Within PET-MAD-S 1.6 (machine-learned potential), rhombohedral Na2ScInBr6 (space group R3) is found to have a bulk modulus K of 17 GPa. Within HSE12, monoclinic Be2Zn2TeSe3 (space group Pm) (+2% biaxial (100) strain at constant perpendicular cell length) is found to have a theoretical band-gap energy of 2.55 eV. Within TASK, orthorhombic Mg2Hg2SSeTe2 (space group Cmm2) is found to have a conduction-band effective mass of 0.17 m₀. monoclinic Al3GaO6 (space group Pc) (-1% strain applied along the [010] axis) was studied in DFT (PBEsol), where its min. optical phonon freq. at Γ (imag. as negative) equals 165.8 cm^-1, its relative permittivity εr (electronic contribution, averaged over directions) equals 3.728 and its static refractive index n(0) averaged over directions equals 1.931.